{"formula": "BeMg₂Te₄Zn", "sg": "Pm", "xc": "HSE06 with spin-orbit coupling where it matters, averaged at 300 K, over all directions", "average hole effective mass (HSE06) [m₀]": 0.63}
{"formula": "AgBr₂ClGaH₂Si₃", "sg": "P-1", "xc": "HSE06 with spin-orbit coupling where it matters, averaged at 300 K, over all directions", "average hole effective mass (HSE06) [m₀]": 0.47}